Ba4Al2Ge2AsP [Pm, monoclinic] by MACE-MPA-0 (machine-learned potential) (remark: doubtful: it relaxed to a cell whose proportions differ from the given one's by over 8%) => bulk modulus K 35 GPa
Ti3Ir [P4/mmm] by DFT-LDA => bulk modulus K 194 GPa